With DFT-PBEsol, we obtain for O6RuSr2Ti in P4/mmm, no. 123 (biaxial ε_∥ = +1.6%, (001) plane) (remark: doubtful) a spin polarisation in the vicinity of the Fermi level of 13.12 % and a maximum local spin moment of 0.278 μB.